[harmonic transition-state theory on RPBE//rev-vdW-DF2] N2O* → NO* + N* step on the (0001) facet of Ru precovered with 0.6 p-cymene per nm², 1.59 nm² cell, cymene: p-cymene (remark: any barrier to entering the layer is left out): log10 of the unblocked reaction probability per gas-surface encounter at 300 °C (no blocking by the layer) = -2.2
[harmonic transition-state theory on rev-vdW-DF2] reaction Ir(EtCp)(cod)* → Ir(cyclo[C(CHCH3)CHCHCHCH])(cod)* + H* on Ir(211) precovered with 1.1 (EtCp) per nm², 1.82 nm² cell, cod: 1,5-cyclooctadiene (remark: this method missed its lab check on clean surfaces' barriers; the layer rearranges into a higher form than its reference, and a lower one may exist; the search may have missed a lower arrangement of the layer; any barrier to entering the layer is left out; may be too fast, as any rise to the separated fragments isn't counted): log10 of the unblocked reaction probability per gas-surface encounter at 300 °C (no blocking by the layer) = 0.0
[harmonic transition-state theory on optB88-vdW//rev-vdW-DF2] reaction Rh(acac)(cod)* → Rh(cyclo[CH2CH2CHCHCH2CHCHCH])(acac)* + H* on Rh(211) precovered with 7.9 O per nm², 1.78 nm² cell, acac: acetylacetonate, cod: 1,5-cyclooctadiene (remark: the same calculation in rev-vdW-DF2 missed its lab check on clean surfaces' barriers; the barrier may be too high, as the path starts above the reactants' lowest state; the surface itself rearranges; any barrier to entering the layer is left out; may be too fast, as any rise to the separated fragments isn't counted): log10 of the unblocked reaction probability per gas-surface encounter at 300 °C (no blocking by the layer) = 0.0
[harmonic transition-state theory on RPBE//rev-vdW-DF2] the reaction CH3CH2OH* → CH3CH2O* + H* on Mo(110) precovered with 1.8 CH2CHCHCH2 per nm², 1.12 nm² cell (remark: the layer has a lower arrangement that the search missed; any barrier to entering the layer is left out): log10 of the unblocked reaction probability per gas-surface encounter at 300 °C (no blocking by the layer) = -6.0
[harmonic transition-state theory on RPBE//rev-vdW-DF2] surface reaction Si2H6_ad → SiH3SiH2_ad + H_ad on Si-terminated TaSi2(10-12) in the presence of 7.9 coadsorbed Br per nm², in-plane cell area 1.53 nm² (remark: the layer has a lower arrangement that the search missed; the saddle has no imaginary mode on a rigid slab; the surface itself rearranges; the layer rearranges into a higher form than its reference, and a lower one may exist; may include a further rebuilding of the surface; DFT didn't follow the whole path): log10 of the unblocked reaction probability per gas-surface encounter at 300 °C (no blocking by the layer) = -23.6